Simulation summary

HSE06 predicts that a C atom (bonded to 3 Si at 1.88 to 1.91 Å and 1 P at 1.89 Å; bonded to the added P; 1.3 Å into the 4H-SiC from the interface at the Si face (0001) of 4H-SiC) at a C dangling bond (backed by three C, a C on a Si site of the top layer) with P in place of the C (charge 0; 0.6 Å into the 4H-SiC from the interface at the Si face (0001) of 4H-SiC) in a stack of SiO2 on the polar faces of 4H-SiC (model 4) (remark: one small model of the interface) has a ground-state C partial charge from intrinsic atomic orbitals of -1.00 e.